A Zn atom (bonded to 4 O; 3.76 Å from the defect) at interstitial H (charge -1; as H on metal; nearest metals Zn at 1.7 Å, In at 1.9 Å, Zn at 2.2 Å, Zn at 3.3 Å and Zn at 3.3 Å) in amorphous In-Ga-Zn oxide (In:Ga:Zn = 5:1:6) was studied in r²SCAN (remark: not checked against measurements; a learned potential made the glass; usually not the lowest form at this charge; without the cell's charged background, about 0.2 eV higher per unit of positive charge; with the core hole its sign may differ), where its initial-state Zn 1s core-level binding energy shift relative to the Zn average in the defect-free film equals -0.19 eV and its initial-state contribution to the Zn 1s binding energy shift, referenced to the same atom with no defect present equals -0.02 eV. Within r²SCAN, a Zn atom (bonded to 4 O; 3.16 Å from the defect) at interstitial H (charge +1; as a hydroxyl; nearest metals Zn at 2.4 Å, Zn at 2.4 Å, Zn at 2.5 Å, Zn at 2.7 Å and In at 2.7 Å) in non-crystalline In–Ga–Zn oxide with [In]:[Ga]:[Zn] = 1:1:4 (remark: not checked against measurements; a learned potential made the glass; without the cell's charged background, about 0.2 eV higher per unit of positive charge; with the core hole its sign may differ) is found to have an initial-state Zn 1s core-level binding energy shift relative to the Zn average in the defect-free film of -0.13 eV and an initial-state contribution to the Zn 1s binding energy shift, referenced to the same atom with no defect present of -0.16 eV. Within r²SCAN, a Zn atom (bonded to 4 O; to 5 O without the defect; 3.19 Å from the defect) at interstitial H (charge -1; as a hydroxyl; nearest metals Zn at 2.4 Å, Zn at 2.4 Å, Zn at 2.5 Å, Zn at 2.6 Å and Zn at 2.6 Å) in a-In-Zn-O (cation ratio In:Zn = 1:5) (remark: not checked against measurements; a learned potential made the glass; it may ionize in a larger cell; metals trap two of the electrons, and in HSE06 such forms are almost never as stable as charge +1; includes a lasting rearrangement of the glass; without the cell's charged background, about 0.2 eV higher per unit of positive charge; with the core hole its sign may differ) is found to have an initial-state Zn 1s core-level binding energy shift relative to the Zn average in the defect-free film of 0.11 eV and an initial-state contribution to the Zn 1s binding energy shift, referenced to the same atom with no defect present of 0.14 eV. Within r²SCAN, a Zn atom (bonded to 4 O; 2.40 Å from the defect) at interstitial H (charge -1; as a hydroxyl; nearest metals Zn at 2.3 Å, Zn at 2.4 Å, Ga at 2.6 Å, Zn at 2.9 Å and Ga at 2.9 Å) in a-Ga-Zn-O (cation ratio Ga:Zn = 1:1) (remark: not checked against measurements; a learned potential made the glass; metals trap two of the electrons; includes a lasting rearrangement of the glass; without the cell's charged background, about 0.2 eV higher per unit of positive charge; with the core hole its sign may differ) is found to have an initial-state Zn 1s core-level binding energy shift relative to the Zn average in the defect-free film of -0.03 eV and an initial-state contribution to the Zn 1s binding energy shift, referenced to the same atom with no defect present of 0.08 eV. Within r²SCAN, a Zn atom (bonded to 4 O; 3.84 Å from the defect) at interstitial H (charge -1; as a hydroxyl; nearest metals Zn at 2.3 Å, Zn at 2.5 Å, Zn at 2.8 Å, Zn at 3.0 Å and Zn at 3.4 Å) in a-Ga-Zn-O (cation ratio Ga:Zn = 1:5) (remark: not checked against measurements; a learned potential made the glass; metals trap two of the electrons, and in HSE06 such forms are almost never as stable as charge +1; includes a lasting rearrangement of the glass; without the cell's charged background, about 0.2 eV higher per unit of positive charge; with the core hole its sign may differ) is found to have an initial-state Zn 1s core-level binding energy shift relative to the Zn average in the defect-free film of -0.18 eV and an initial-state contribution to the Zn 1s binding energy shift, referenced to the same atom with no defect present of -0.07 eV. A Zn atom (bonded to 4 O; 2.52 Å from the defect) at interstitial H (charge -1; as a hydroxyl; nearest metals Zn at 2.4 Å, Zn at 2.4 Å, Zn at 2.5 Å, Zn at 2.8 Å and In at 2.9 Å) in non-crystalline In–Ga–Zn oxide with [In]:[Ga]:[Zn] = 1:1:2 was studied in r²SCAN (remark: not checked against measurements; a learned potential made the glass; it may ionize in a larger cell; metals trap two of the electrons, and in HSE06 such forms are almost never as stable as charge +1; includes a lasting rearrangement of the glass; without the cell's charged background, about 0.2 eV higher per unit of positive charge; with the core hole its sign may differ), where its initial-state Zn 1s core-level binding energy shift relative to the Zn average in the defect-free film equals 0.50 eV and its initial-state contribution to the Zn 1s binding energy shift, referenced to the same atom with no defect present equals 0.48 eV. Within r²SCAN, a Zn atom (bonded to 4 O; 3.92 Å from the defect) at an O vacancy holding one H (charge -1; as H on metal; the missing O was bonded to 3 In and 1 Zn; nearest metals In at 1.7 Å, Zn at 1.7 Å, In at 2.1 Å, In at 2.5 Å and Ga at 3.6 Å) in amorphous InGaZnO4 (remark: not checked against measurements; a learned potential made the glass; it may ionize in a larger cell; metals trap two of the electrons, and in HSE06 such forms are almost never as stable as charge +1; without the cell's charged background, about 0.2 eV higher per unit of positive charge; with the core hole its sign may differ) is found to have an initial-state Zn 1s core-level binding energy shift relative to the Zn average in the defect-free film of -0.01 eV and an initial-state contribution to the Zn 1s binding energy shift, referenced to the same atom with no defect present of -0.02 eV. Within r²SCAN, a Zn atom (bonded to 4 O; 2.70 Å from the defect) at interstitial H (charge -1; as a hydroxyl; nearest metals Zn at 2.4 Å, Zn at 2.7 Å, Zn at 2.7 Å, In at 2.8 Å and In at 2.9 Å) in a-In-Zn-O (cation ratio In:Zn = 1:3) (remark: not checked against measurements; a learned potential made the glass; it may ionize in a larger cell; metals trap two of the electrons, and in HSE06 such forms are almost never as stable as charge +1; includes a lasting rearrangement of the glass; without the cell's charged background, about 0.2 eV higher per unit of positive charge; with the core hole its sign may differ) is found to have an initial-state Zn 1s core-level binding energy shift relative to the Zn average in the defect-free film of 0.06 eV and an initial-state contribution to the Zn 1s binding energy shift, referenced to the same atom with no defect present of -0.01 eV.